DFT results

Compound & Symmetry & System & Theory & Result \\
\hline
rhombohedral F$_{6}$Na$_{3}$Tl & R3, rhombohedral & gap: HSE06, wavelength: 589, thickness: 500 & r2SCAN+rVV10 with independent particles and HSE06's gap & IPA optical dielectric constant 2.11 \\
monoclinic CuO$_{8}$W$_{2}$Y & P2/c, monoclinic & - & HSE & computed E$_{g}$ (direct) 2.62 eV; computed fundamental gap including spin–orbit effects 2.42 eV; density ρ 7.21 g/cm³; ΔE vs. competing phases 48 meV per atom \\